Simulation summary

## NbMoRuC in P-6m2, (11-20) surface, t_film = 6.0 Å
r2SCAN results
mean distance to the nearest neighbour: 2.182 Å
distance between the film's outermost nuclei: 4.888 Å
shortest distance between two atoms: 2.033 Å

## Ti₂CrGa₂ in P4/mbm
TM results
density of states within about 0.4 eV of the Fermi level: 0.756 states/eV per atom
spin polarisation near the Fermi level: -42.03 %
largest spin moment on one atom: 2.172 μB

## CoAuSn₆ in R-3, palladium incorporated on the gold sublattice (Pd_Au), on 1 of 4 sublattice sites
r2SCAN results
density of states within about 0.4 eV of the Fermi level: 0.513 states/eV per atom

## enargite-type Cu₃SbS₄, zinc incorporated on the copper sublattice (Zn_Cu) (site 1 of 2), on 1 of 12 sublattice sites
optPBE-vdW results
remark: doubtful: it includes the strain energy of another functional's geometry
substitution energy: -0.71 eV

## Pb₅CdS₆ in C2/m, (010) surface, t_film = 6.2 Å
HISS results
ionization energy: 4.60 eV

## ordered Mg₀.₆Zn₀.₁Hg₀.₃S₀.₂Te₀.₈ in Cm
PBEsol results
formation energy: -0.59 eV/atom

## Ta6SnAu in Pm-3
r2SCAN results
volume: 18.1 Å³/atom

## BaRhZn2 in R3m
r2SCAN results
formation energy: -0.38 eV/atom